DFT results

We ran r2SCAN on BiCsO<sub>3</sub> in R-3, rhombohedral and found that its magnitude of C<sub>Q</sub>(Bi) is 27.1 MHz, its highest nuclear quadrupole resonance frequency of bismuth is 4.52 MHz, its main component V<sub>zz</sub> of the EFG tensor at O is 10.0 ×10²¹ V/m², its EFG asymmetry (O) is 0.97, its magnitude of C<sub>Q</sub>(O) is 6.20 MHz and its highest nuclear quadrupole resonance frequency of oxygen is 1.65 MHz.
We ran r2SCAN+U on CaO<sub>6</sub>Sc<sub>2</sub>V in P1, triclinic and found that its magnitude of C<sub>Q</sub>(V) is 8.42 MHz and its highest nuclear quadrupole resonance frequency of vanadium is 1.80 MHz.
When Ga<sub>3</sub>Pd<sub>2</sub>Sr in Cmcm, orthorhombic is calculated with r2SCAN, the magnitude of C<sub>Q</sub>(Pd) is 67.1 MHz and the highest nuclear quadrupole resonance frequency of palladium is 18.5 MHz.
We ran r2SCAN+rVV10 on Ba2LaAlS5 in Cmc21 and found that its magnitude of C<sub>Q</sub>(Al) is 7.53 MHz and its highest nuclear quadrupole resonance frequency of aluminum is 2.21 MHz.
When CeCl6K2Rb in P21/c is calculated with r2SCAN+U, the magnitude of C<sub>Q</sub>(K) is 1.77 MHz and the highest nuclear quadrupole resonance frequency of potassium is 0.968 MHz.
When CaCuGe<sub>2</sub>SiSr in Fmmm, orthorhombic is calculated with r2SCAN, the magnitude of C<sub>Q</sub>(Ca) is 0.238 MHz, the highest nuclear quadrupole resonance frequency of calcium is 0.048 MHz, the main component V<sub>zz</sub> of the EFG tensor at Cu is 4.91 ×10²¹ V/m², the EFG asymmetry (Cu) is 0.26, the magnitude of C<sub>Q</sub>(Cu) is 26.1 MHz and the highest nuclear quadrupole resonance frequency of copper is 13.2 MHz.
We ran r2SCAN on HfNi<sub>2</sub>Ti in R-3m, rhombohedral and found that its magnitude of C<sub>Q</sub>(Ti) is 45.2 MHz, its highest nuclear quadrupole resonance frequency of titanium is 9.68 MHz, its main component V<sub>zz</sub> of the EFG tensor at Ni is 1.79 ×10²¹ V/m², its EFG asymmetry (Ni) is 0.00, its magnitude of C<sub>Q</sub>(Ni) is 7.01 MHz and its highest nuclear quadrupole resonance frequency of nickel is 3.51 MHz.
We ran r2SCAN on CuHf<sub>2</sub>N in Cmcm, orthorhombic and found that its magnitude of C<sub>Q</sub>(N) is 0.487 MHz and its highest nuclear quadrupole resonance frequency of nitrogen is 0.440 MHz.
We ran r2SCAN+rVV10 on ordered Rb$_{2.5}$Li$_{0.5}$Sb in P6$_{3}$/mmc, no. 194 and found that its magnitude of C<sub>Q</sub>(Sb) is 18.4 MHz and its highest nuclear quadrupole resonance frequency of antimony is 5.53 MHz.
We ran r2SCAN on BaCa<sub>2</sub>Cs<sub>3</sub>H<sub>9</sub> in P-3m1, trigonal and found that its magnitude of C<sub>Q</sub>(Ca) is 0.170 MHz and its highest nuclear quadrupole resonance frequency of calcium is 0.036 MHz.
When CaGa<sub>2</sub>Pd in Cmcm, orthorhombic is calculated with r2SCAN, the magnitude of C<sub>Q</sub>(Pd) is 99.9 MHz, the highest nuclear quadrupole resonance frequency of palladium is 27.4 MHz, the main component V<sub>zz</sub> of the EFG tensor at Ga is 5.50 ×10²¹ V/m², the EFG asymmetry (Ga) is 0.29, the magnitude of C<sub>Q</sub>(Ga) is 22.7 MHz and the highest nuclear quadrupole resonance frequency of gallium is 11.5 MHz.
When GaO<sub>6</sub>TaV in P4<sub>2</sub>nm, tetragonal is calculated with r2SCAN+U, the magnitude of C<sub>Q</sub>(Ta) is 1280 MHz, the highest nuclear quadrupole resonance frequency of tantalum is 274 MHz, the main component V<sub>zz</sub> of the EFG tensor at V is 7.45 ×10²¹ V/m², the EFG asymmetry (V) is 0.03, the magnitude of C<sub>Q</sub>(V) is 9.36 MHz and the highest nuclear quadrupole resonance frequency of vanadium is 2.01 MHz.
We ran r2SCAN on ClGe<sub>2</sub>La<sub>3</sub> in Immm, orthorhombic and found that its magnitude of C<sub>Q</sub>(Cl) is 1.47 MHz and its highest nuclear quadrupole resonance frequency of chlorine is 0.750 MHz.
We ran r2SCAN+rVV10 on CsI<sub>6</sub>Na<sub>2</sub>Rb<sub>3</sub> in C2/m, monoclinic and found that its magnitude of C<sub>Q</sub>(Na) is 0.513 MHz and its highest nuclear quadrupole resonance frequency of sodium is 0.281 MHz.
We ran r2SCAN+rVV10 on zirconium molybdate in C2/m, monoclinic and found that its magnitude of C<sub>Q</sub>(Mo) is 4.70 MHz and its highest nuclear quadrupole resonance frequency of molybdenum is 1.27 MHz.
We ran r2SCAN+U on Ba2LaFe3O8 in P4/mmm and found that its magnitude of C<sub>Q</sub>(La) is 40.3 MHz and its highest nuclear quadrupole resonance frequency of lanthanum is 8.63 MHz.
When O<sub>6</sub>PtSbSr<sub>2</sub> in C2/m, monoclinic is calculated with r2SCAN, the magnitude of C<sub>Q</sub>(Sb) is 252 MHz and the highest nuclear quadrupole resonance frequency of antimony is 75.7 MHz.
When Ba<sub>2</sub>NO<sub>3</sub>Re in Cmcm, orthorhombic is calculated with r2SCAN, the magnitude of C<sub>Q</sub>(Re) is 429 MHz, the highest nuclear quadrupole resonance frequency of rhenium is 115 MHz, the main component V<sub>zz</sub> of the EFG tensor at N is -2.54 ×10²¹ V/m², the EFG asymmetry (N) is 0.94, the magnitude of C<sub>Q</sub>(N) is 1.26 MHz and the highest nuclear quadrupole resonance frequency of nitrogen is 1.24 MHz.
When Cu<sub>3</sub>In<sub>3</sub>Mg<sub>2</sub> in P6<sub>3</sub>/mcm, hexagonal is calculated with r2SCAN, the magnitude of C<sub>Q</sub>(Cu) is 9.42 MHz, the highest nuclear quadrupole resonance frequency of copper is 4.71 MHz, the main component V<sub>zz</sub> of the EFG tensor at In is -13.4 ×10²¹ V/m², the EFG asymmetry (In) is 0.89, the magnitude of C<sub>Q</sub>(In) is 250 MHz and the highest nuclear quadrupole resonance frequency of indium is 38.8 MHz.
When Ba<sub>2</sub>MgSr<sub>8</sub> in C2/m, monoclinic is calculated with r2SCAN, the magnitude of C<sub>Q</sub>(Mg) is 1.73 MHz and the highest nuclear quadrupole resonance frequency of magnesium is 0.477 MHz.
When C<sub>8</sub>H<sub>6</sub>BrN<sub>3</sub>S in P2<sub>1</sub>/c, monoclinic is calculated with r2SCAN+rVV10, the magnitude of C<sub>Q</sub>(Br) is 550 MHz and the highest nuclear quadrupole resonance frequency of bromine is 275 MHz.
We ran r2SCAN+rVV10 on CaLaAuTe3 in P21/m and found that its magnitude of C<sub>Q</sub>(La) is 6.33 MHz and its highest nuclear quadrupole resonance frequency of lanthanum is 1.26 MHz.
We ran r2SCAN+rVV10 on F<sub>4</sub>InO<sub>2</sub> in C2/m, monoclinic and found that its magnitude of C<sub>Q</sub>(O) is 9.51 MHz, its highest nuclear quadrupole resonance frequency of oxygen is 2.85 MHz, its main component V<sub>zz</sub> of the EFG tensor at F is -8.50 ×10²¹ V/m² and its EFG asymmetry (F) is 0.20.
We ran r2SCAN on Ba<sub>2</sub>Cu<sub>3</sub>PdSn<sub>4</sub> in P-4m2, tetragonal and found that its magnitude of C<sub>Q</sub>(Pd) is 59.1 MHz and its highest nuclear quadrupole resonance frequency of palladium is 17.7 MHz.
When C<sub>2</sub>EuO<sub>6</sub>Rb<sub>2</sub> in R-3m, rhombohedral is calculated with r2SCAN, the magnitude of C<sub>Q</sub>(O) is 7.58 MHz and the highest nuclear quadrupole resonance frequency of oxygen is 2.01 MHz.
We ran r2SCAN on In<sub>3</sub>RuSc<sub>3</sub>Sn<sub>2</sub> in P-62m, hexagonal and found that its magnitude of C<sub>Q</sub>(Ru) is 44.3 MHz, its highest nuclear quadrupole resonance frequency of ruthenium is 13.3 MHz, its main component V<sub>zz</sub> of the EFG tensor at In is -16.6 ×10²¹ V/m², its EFG asymmetry (In) is 0.16, its magnitude of C<sub>Q</sub>(In) is 310 MHz and its highest nuclear quadrupole resonance frequency of indium is 51.5 MHz.
We ran r2SCAN+rVV10 on Br<sub>6</sub>In<sub>2</sub>Zr in P2<sub>1</sub>/c, monoclinic and found that its magnitude of C<sub>Q</sub>(Zr) is 2.35 MHz and its highest nuclear quadrupole resonance frequency of zirconium is 0.648 MHz.
When As<sub>4</sub>Hf<sub>3</sub>Ni<sub>3</sub> in I-43d, cubic is calculated with r2SCAN, the magnitude of C<sub>Q</sub>(Ni) is 4.62 MHz, the highest nuclear quadrupole resonance frequency of nickel is 2.31 MHz, the main component V<sub>zz</sub> of the EFG tensor at As is -8.61 ×10²¹ V/m², the EFG asymmetry (As) is 0.00, the magnitude of C<sub>Q</sub>(As) is 64.8 MHz and the highest nuclear quadrupole resonance frequency of arsenic is 32.4 MHz.
When Ba<sub>4</sub>NiO<sub>6</sub> in R-3c, rhombohedral is calculated with r2SCAN+U, the magnitude of C<sub>Q</sub>(O) is 8.11 MHz and the highest nuclear quadrupole resonance frequency of oxygen is 2.42 MHz.
We ran r2SCAN on Al<sub>4</sub>GaRhSc in P4/mmm, tetragonal and found that its magnitude of C<sub>Q</sub>(Al) is 14.5 MHz and its highest nuclear quadrupole resonance frequency of aluminum is 4.03 MHz.
When NSc<sub>3</sub>Zn in R-3c, rhombohedral is calculated with r2SCAN, the magnitude of C<sub>Q</sub>(Zn) is 3.75 MHz, the highest nuclear quadrupole resonance frequency of zinc is 1.13 MHz, the main component V<sub>zz</sub> of the EFG tensor at N is 0.17 ×10²¹ V/m², the EFG asymmetry (N) is 0.00, the magnitude of C<sub>Q</sub>(N) is 0.084 MHz and the highest nuclear quadrupole resonance frequency of nitrogen is 0.063 MHz.
We ran r2SCAN on AlGaPt<sub>4</sub> in Cmcm, orthorhombic and found that its magnitude of C<sub>Q</sub>(Al) is 12.0 MHz and its highest nuclear quadrupole resonance frequency of aluminum is 3.40 MHz.